Calculated properties

r²SCAN run on Mo3Na2O16Te3 in C2 finished: G = 20.7 GPa, Young's modulus = 51.9 GPa, Poisson's ratio = 0.25, density = 4.78 g/cm3, bulk modulus = 34.8 GPa, A^U = 0.49